Crystal  Case  Theory  Remark  Highest phonon wavenumber at q = 0 (without LO–TO splitting) [1/cm]  measured
zinc-blende cadmium selenide  uniaxial strain ε = +1.5% along [110]  N12  without LO-TO splitting  161  unstrained CdSe (zincblende, F-43m): zone-centre TO phonon 169 cm⁻¹ (300 K)